Calculated properties

orthorhombic Cu2SnTe3 (Imm2), at a pressure of 2 GPa | HSE12s (remark: doubtful) | calculated E_g^dir 0.476 eV
tetragonal RbNaLiNiO2 (I-4m2) | r²SCAN | volume per atom 15.3 A^3/atom
zinc-blende CdSe (F-43m) | PBEsol | calculated E_g^dir 0.475 eV; vs experiment: band gap = 1.7 eV (sphalerite, 300 K, direct)
hexagonal Y3Au2Ag3 (P-62m) | SevenNet-l3i5 (machine-learned potential) | E_form -0.57 eV/atom
triclinic Be2SnGePAs3 (P1) | HSE06 | crystallographic density D_x 4.768 g/cc | avg. NN distance r_NN 2.271 Å | a 5.440 Å | unit-cell parameter b 5.443 Å | lattice constant c 6.682 Å | avg. NN distance at the Ge site (4 neighbors) 2.423 Å
RbLiSe (P4/nmm) | PET-OMat-S+D3(BJ) (machine-learned potential) | min. optical phonon freq. at Γ (imag. as negative) 70.92 cm⁻¹
Au6Ag5 (Immm), on the lattice of Au6Cu5 | r²SCAN | avg. NN distance r_NN 2.646 Å | Ag-site bond distance averaged over the first neighbor shell 2.733 Å
cubic SrMoO3 | r²SCAN | DOS within ~0.2 eV of E_F 0.364 states/eV per atom | Voigt–Reuss–Hill shear modulus 90.75 GPa | VRH-averaged elastic modulus E 236.7 GPa | elastic constant C11 377.0 GPa | elastic constant C12 113.2 GPa | elastic constant C44 70.38 GPa; vs experiment: shear modulus = 70 GPa (cubic perovskite)
hexagonal Zr3NiGa2Al3 (P-62m) | SevenNet-l3i5 (machine-learned potential) | E_form -0.68 eV/atom
trigonal NaFeAlH6 (P312), +0.75% equibiaxial strain in (0001) | r²SCAN | strain energy 0.498 meV per atom | average in-plane stress (σ_xx + σ_yy)/2 (tensile > 0) 1.365 GPa
Al2Ti2O7 (C2/c), at 6 GPa | TM | effective mass of electrons 2.22 m_0
tetragonal Hf7Mo (I4/mmm) | OFR2 (remark: doubtful: it includes the strain energy of another functional's geometry) | E_form 0.13 eV/atom
monoclinic Zn2Si2P3Sb (C2) | PBEsol | crystallographic density D_x 4.054 g/cc | avg. NN distance r_NN 2.318 Å | a 12.03 Å | unit-cell parameter b 5.503 Å | lattice constant c 5.549 Å | ∠(a, c) of the conventional cell 116.4 °
rhombohedral Ti2CuAl4 (R-3m) | PBEsol | volume per atom 15.3 A^3/atom
CoPtPdNi5 (P4/mmm), +0.5% uniaxial strain along [110] | r²SCAN | net magnetic moment μ 0.76 μB/atom
cubic ScPb2TaO6 (Fm-3m), at 6 GPa | r²SCAN | effective mass of electrons 0.28 m_0
orthorhombic NbW3Mo (Fmm2), at a pressure of 2 GPa | r²SCAN | DOS within ~0.2 eV of E_F 0.412 states/eV per atom
LiBaBiICl5 (P1) | DD-r2SCANH | calculated E_g^dir 5.449 eV
tetragonal Lu2FeGaC (P4/mmm) | HSE06 | DOS within ~0.2 eV of E_F 0.406 states/eV per atom
monoclinic HfNbSe2Te2 (C2/m) | SOGGA11 | calculated energy band gap 0.00 eV
tetragonal ordered Ge0.875Si0.125 (P-4m2), [100] axis strained by +2%, remaining dimensions unchanged | PET-OMAD-S (machine-learned potential) | strain energy 3.449 meV per atom | longitudinal stress in uniaxial tension (+) or compression (−) 2.408 GPa
tetragonal Hf3NbO8 (P-4m2), -0.75% equibiaxial strain in (001) | r²SCAN | strain component in the direction normal to (001) 0.379 %
monoclinic Co2Ni2AgAl5 (P2/m), at a pressure of 6 GPa | r2SCAN-L | DOS within ~0.2 eV of E_F 0.485 states/eV per atom
monoclinic Zr4Fe2Pt2SbAs3 (C2), -3% equibiaxial strain in (100) | r²SCAN | longest As–X distance (X = first-shell neighbor) 3.170 Å | strain component in the direction normal to (100) 2.827 %